Simulation summary

With LAK on r2SCAN geometries, we obtain for an O atom (bonded to 2 Ga and 1 Zn; 3.68 Å from the defect) at an O vacancy (charge 0; the missing O was bonded to 1 In and 2 Zn; nearest metals Zn at 1.4 Å, In at 1.7 Å, Zn at 1.8 Å, In at 3.2 Å and Zn at 3.5 Å) in a-InGaZnO4 obtained at a quenching rate of 270 K ps⁻¹ (remark: such values missed their lab check; a learned potential made the glass; the structure isn't a minimum in HSE06) a quadrupole coupling C_Q of ¹⁷O of 4.47 MHz.